First-principles data

We ran scalar-relativistic LDA on an isolated Ne⁰–Cl⁰ atom pair (head-on impact, CM-frame energies, lowest electronic state obtained) (remark: not checked against measurements) and found that its minimum interatomic separation R_min in a collision at 1 eV is 1.872 Å, its minimum interatomic separation R_min in a collision at 3 eV is 1.640 Å, its minimum interatomic separation R_min in a collision at 10 eV is 1.337 Å, its minimum interatomic separation R_min in a collision at 30 eV is 1.039 Å, its minimum interatomic separation R_min in a collision at 100 eV is 0.779 Å and its minimum interatomic separation R_min in a collision at 300 eV is 0.580 Å.

When an isolated pair of neutral Li and C atoms (lowest electronic state found, head-on collision, by centre-of-mass energy) is calculated with scalar-relativistic LDA (remark: not checked against measurements), the minimum interatomic separation R_min in a collision at 1000 eV is 0.1347 Å and the minimum interatomic separation R_min in a collision at 3000 eV is 0.0615 Å.